| Formula | Symmetry | Case | Theory | Remark | Result |
|---|---|---|---|---|---|
| HfTi3W4As8 | Cm | - | r2SCAN | - | near-Fermi-level density of states (DOS, window half-width ≈ 0.4 eV) 0.400 states/eV per atom; formation energy referenced to the Pmc21 phases of TiWAs2 and HfWAs2 5.514 meV/atom |
| half-Heusler ZrRuSb | - | - | r2SCAN+SOC | - | near-Fermi-level density of states (DOS, window half-width ≈ 0.4 eV) 1.075 states/eV per atom |
| V7Ni6 | R-3m | Fe substituting for V (6-fold site), 1 in 28 | r2SCAN | - | a-axis lattice constant 4.634 angstrom; unit cell dimension c 24.83 angstrom; average distance from the dopant site to its 6 nearest neighbors 2.366 angstrom; volumetric strain based on volume per atom -0.544 % |
| Sc4InAl2N7 | Cm, No. 8 | neutral scandium vacancy (site 2 of 4), 42-atom cell, from the pure elements | optB88-vdW | doubtful: it includes the strain energy of another functional's geometry | E_f 8.73 eV |
| Na6CdGe2 | C2/m, No. 12 | neutral cadmium vacancy, 36-atom cell | AM05 | - | near-Fermi-level density of states (DOS, window half-width ≈ 0.4 eV) 0.346 states/eV per atom |
| Nb2RuCo3 | P63/mmc | Pd substituting for Ru, 1 in 6 | r2SCAN | - | a-axis lattice constant 4.760 angstrom; unit cell dimension c 8.316 angstrom; average distance from the dopant site to its 6 nearest neighbors 2.521 angstrom; volumetric strain based on volume per atom 0.703 % |
| YFBr2 | P6_3/mmc, No. 194 | - | HSE12s | - | calculated electronic band gap 5.22 eV |
| Ge5S2Se2Te | R3m, No. 160 | - | r2SCAN | - | formation energy from the elements -0.13 eV per atom |
| LaAu6 | C2/c | (100) surface, 7.7 Å film | r2SCAN+SOC | doubtful: it includes the strain energy of another functional's geometry | surface energy 0.99 J m-2 |
| (110)-oriented CaCuO2 surface | Cmmm, No. 65 | 18.9 Å film | HSE06 | doubtful: it includes the strain energy of another functional's geometry | surface energy 1.25 J m-2 |
| cobalt carbodiimide (CoCN2) | P6_3/mmc, No. 194 | neutral carbon-on-nitrogen antisite defect, 32-atom cell, from the pure elements | HSE06 | doubtful: it includes the strain energy of another functional's geometry | E_f 0.83 eV |
| BaZn2AsSb | P4/nmm | (100) surface, 4.8 Å film | HSE06 | - | work function 3.95 eV |